Simulation summary

| compound | system | theory | remark | charge state stable throughout the band gap of amorphous In₂O₃ [e] |
|---|---|---|---|---|
| vacant O site near the boundary between non-crystalline HfO₂ and non-crystalline In₂O₃ | mixed Hf/In coordination (2 Hf, 2 In), 0.7 Å inside a-HfO₂ from interface 2 | DFT-HSE06 | one site in one model; shallow levels aren't counted; a nearby site is lower; a lower state of another sort isn't counted; a lower structure may be missing | 2 |